First-principles data

According to HSEsol, Ru<sub>4</sub>LaP<sub>12</sub> (Im-3, No. 204) has a shear modulus (isotropic average) of 118 GPa, an isotropic Young's modulus of 296 GPa, a Poisson's ratio of a randomly oriented polycrystal of 0.248, a C11 of 348 GPa, a C12 of 120 GPa and a C13 of 120 GPa.